amorphous multicomponent oxide with In, Ga and Zn cations in a mole ratio of 1:1:2, Zn atom (bonded to 4 O; to 5 O without the defect; 2.25 Å from the defect) at an O vacancy (charge 0; the missing O was bonded to 1 In, 1 Ga and 2 Zn; nearest metals In at 1.5 Å, Zn at 2.2 Å, Zn at 2.3 Å, Ga at 2.7 Å and Zn at 3.5 Å) / r²SCAN (remark: such values missed their lab check; a learned potential made the glass) / quadrupole coupling C_Q of ⁶⁷Zn -21.5 MHz / field-gradient asymmetry η 0.18
amorphous Ga-Zn mixed oxide with a molar Ga-to-Zn ratio of 1:1, Zn atom (bonded to 4 O; 3.94 Å from the defect) at interstitial H (charge +1; as a hydroxyl; nearest metals Ga at 2.4 Å, Ga at 2.4 Å, Ga at 2.9 Å, Ga at 3.1 Å and Ga at 3.7 Å) / HSE06 on r2SCAN geometries (remark: such values missed their lab check; a learned potential made the glass) / quadrupole coupling C_Q of ⁶⁷Zn 28.1 MHz
InGaZnO4 (amorphous, quench rate = 3 K/ps), Zn atom (bonded to 4 O; to 5 O without the defect; 2.32 Å from the defect) at an O vacancy (charge +2; the missing O was bonded to 2 Ga and 2 Zn; nearest metals Ga at 2.1 Å, Zn at 2.2 Å, Zn at 2.3 Å, Ga at 2.3 Å and In at 3.4 Å) / r²SCAN (remark: such values missed their lab check; a learned potential made the glass; the sign means little, as η is near 1) / quadrupole coupling C_Q of ⁶⁷Zn -16.6 MHz / field-gradient asymmetry η 0.92
amorphous In-Ga-Zn oxide (In:Ga:Zn = 3:1:2), Zn atom (bonded to 4 O; 2.28 Å from the defect) at an O vacancy (charge 0; the missing O was bonded to 2 In and 2 Zn; nearest metals Zn at 1.7 Å, In at 2.0 Å, Zn at 2.3 Å, In at 2.5 Å and In at 3.2 Å) / r²SCAN (remark: such values missed their lab check; a learned potential made the glass; it may ionize in a larger cell) / quadrupole coupling C_Q of ⁶⁷Zn 27.1 MHz / field-gradient asymmetry η 0.54
amorphous In-Zn mixed oxide with a molar In-to-Zn ratio of 1:3, Zn atom (bonded to 4 O; 3.10 Å from the defect) at an O vacancy holding two H (charge +2; as one H on metal and a hydroxyl; the missing O was bonded to 2 In and 2 Zn; nearest metals Zn at 1.8 Å, Zn at 2.3 Å, In at 2.5 Å, In at 2.6 Å and Zn at 2.8 Å) / HSE06 on r2SCAN geometries (remark: such values missed their lab check; a learned potential made the glass) / quadrupole coupling C_Q of ⁶⁷Zn 17.3 MHz
amorphous multicomponent oxide with In, Ga and Zn cations in a mole ratio of 4:2:3, Zn atom (bonded to 4 O; to 5 O without the defect; 2.47 Å from the defect) at interstitial H (charge -1; as H on metal; nearest metals In at 1.8 Å, In at 2.1 Å, Zn at 2.5 Å, Ga at 2.5 Å and Zn at 3.2 Å) / r²SCAN (remark: such values missed their lab check; a learned potential made the glass; usually not the lowest form at this charge) / quadrupole coupling C_Q of ⁶⁷Zn -15.6 MHz / field-gradient asymmetry η 0.17
amorphous multicomponent oxide with In, Ga and Zn cations in a mole ratio of 2:1:1, Zn atom (bonded to 4 O; 2.71 Å from the defect) at interstitial H (charge -1; as a hydroxyl; nearest metals In at 2.6 Å, Zn at 2.6 Å, In at 2.6 Å, In at 2.6 Å and Zn at 2.7 Å) / HSE06 on r2SCAN geometries (remark: such values missed their lab check; a learned potential made the glass; it may ionize in a larger cell; metals trap two of the electrons, and in HSE06 such forms are almost never as stable as charge +1) / quadrupole coupling C_Q of ⁶⁷Zn 18.4 MHz
amorphous multicomponent oxide with In, Ga and Zn cations in a mole ratio of 2:1:2, Zn atom (bonded to 5 O at 1.94 to 2.47 Å), defect-free quenched configuration #1 / r²SCAN (remark: such values missed their lab check; a learned potential made the glass) / quadrupole coupling C_Q of ⁶⁷Zn 43.7 MHz / field-gradient asymmetry η 0.16